{"formula": "beta-germanium(IV) nitride(0001) slab", "sg": "No. 176", "case": "6.2 Å film", "xc": "PBE+D3(BJ)", "ionization potential [eV]": 6.24}
{"formula": "ordered In₀.₅Ga₀.₅As(112̄0) slab", "sg": "No. 156", "case": "8.3 Å film", "xc": "r2SCAN meta-GGA", "ionization potential [eV]": 5.36}
{"formula": "In₅NP₃As(010) slab", "sg": "No. 44", "case": "6.1 Å film", "xc": "DFT-LDA", "ionization potential [eV]": 5.00}
{"formula": "LaTaO4", "sg": "Cmc21", "case": "(010) surface, 22.5 Å film", "xc": "GGA-PBE", "ionization potential [eV]": 6.09}
{"formula": "AlB₃N₃P(010) slab", "sg": "No. 8", "case": "5.6 Å film", "xc": "HSE06@PBE", "ionization potential [eV]": 6.13}
{"formula": "SnSi3", "sg": "R3m", "case": "(11-20) surface, 4.0 Å film, hydrogen-capped", "xc": "RPBE", "ionization potential [eV]": 4.97}
{"formula": "ZrGeO₄ (zirconium germanate)", "sg": "No. 65", "case": "(010) surface, 6.7 Å film", "xc": "r2SCAN meta-GGA", "ionization potential [eV]": 7.80}
{"formula": "ZrSnS4", "sg": "P2/m", "case": "sheet, 3 layers", "xc": "revPBE", "ionization potential [eV]": 6.47}
{"formula": "ZnBa₃P₂S(110) slab", "sg": "No. 123", "case": "13.2 Å film", "xc": "HSE06@PBE", "ionization potential [eV]": 3.81}
{"formula": "InGaSSe", "case": "sheet", "xc": "GGA-PBE", "ionization potential [eV]": 5.78}
{"formula": "ordered PtSe₀.₂₅S₁.₇₅", "sg": "No. 156", "case": "two-dimensional (2D) nanosheet, 2 layers", "xc": "DFT-LDA", "remark": "doubtful", "ionization potential [eV]": 5.72}
{"formula": "rock-salt lead(II) telluride(110) slab", "case": "9.3 Å film", "measured": "PbTe (Fm-3m): ionisation energy = 5 eV (photoemission threshold)", "xc": "GGA-PBE", "ionization potential [eV]": 4.79}
{"formula": "BiS₂ (bismuth disulfide)", "sg": "No. 12", "case": "(001) surface, 22.0 Å film", "xc": "PBE0@PBE", "ionization potential [eV]": 5.61}
{"formula": "Al₃GaPSb₃(010) slab", "sg": "No. 8", "case": "8.5 Å film", "xc": "GGA-PBEsol", "ionization potential [eV]": 4.97}
{"formula": "Bi₂YSbS₆", "sg": "No. 8", "case": "two-dimensional (2D) nanosheet, 2 layers", "xc": "PBE+rVV10L", "remark": "doubtful", "ionization potential [eV]": 5.67}
{"formula": "β-silicon carbide(110) slab", "case": "12.3 Å film, hydrogen-capped", "xc": "PBEsol+D3", "ionization potential [eV]": 4.99}
{"formula": "Ag₂O (argentous oxide)", "case": "(111) surface slab, about 8 Å thick, with Se for the outermost O", "xc": "DFT-LDA", "ionization potential [eV]": 5.47}
{"formula": "TiGeO₄(010) slab", "sg": "No. 65", "case": "16.3 Å film", "xc": "GGA-PBE", "ionization potential [eV]": 7.60}
{"formula": "ordered Ge₀.₅Si₀.₅O₂(001) slab", "sg": "No. 14", "case": "4.7 Å film", "xc": "RPBE", "ionization potential [eV]": 7.20}
{"formula": "Mg₂HgSeTe₂(100) slab", "sg": "No. 44", "case": "6.7 Å film", "xc": "GGA-PBE", "ionization potential [eV]": 5.38}
{"formula": "BiSbS₃", "sg": "No. 11", "case": "two-dimensional (2D) nanosheet, 3 layers", "xc": "r2SCAN+D3(BJ)-ATM", "ionization potential [eV]": 5.98}
{"formula": "rock-salt ScN", "sg": "Fm-3m", "case": "(001) surface, 6.8 Å film", "xc": "r2SCAN meta-GGA", "ionization potential [eV]": 3.63}
{"formula": "CuPt-ordered InAlP2", "sg": "R3m", "case": "(11-20) surface, 8.1 Å film", "xc": "DFT-LDA", "ionization potential [eV]": 5.64}
{"formula": "ScInSe₃(112̄0) slab", "sg": "No. 194", "case": "8.6 Å film", "xc": "GGA-PBEsol", "ionization potential [eV]": 5.26}